Simulation summary

Within r²SCAN+U, AlFeSrO4 [I-4] is found to have an EFG V_zz (Sr) of 6.12 ×10²¹ V/m², an EFG asymmetry parameter η at the Sr site of 0.01, a magnitude of the Sr quadrupole coupling constant of 45.1 MHz, a highest nuclear quadrupole resonance frequency of strontium of 7.52 MHz, an EFG V_zz (Fe) of 6.28 ×10²¹ V/m² and an EFG asymmetry parameter η at the Fe site of 0.01.
Y3CSb [Cmmm] was studied in DFT (r2SCAN), where its volume equals 23.7 Å3/atom.
LaPrGeCl2 [P3m1] was studied in hybrid DFT (HSE06) (remark: 4f levels left out), where its calculated bandgap energy equals 0.59 eV.
Tl2SnTeSe [P21/m] was studied in r²SCAN+rVV10, where its absorption cross section per unit volume of a small sphere in water from 400 to 700 nm equals 7.1 μm²/μm³ and its absorption cross section per unit volume of a small sphere in water from 700 to 1350 nm equals 0.98 μm²/μm³.